Calculated properties

With GGA-PBE, we obtain for magnesium zinc telluride (MgZn₃Te₄) in P6₃mc, no. 186 an energy of mixing from MgTe and ZnTe in the P63mc structure of 10.62 meV/atom.